| compound | functional | remark | ΔE for adatom–surface atom exchange [eV] |
|---|---|---|---|
| single Cu adatom on Bi-substituted Mo(110) (Bi in 1/4 of the top layer) | r2SCAN+rVV10 | the added element's arrangement is assumed | -0.835 |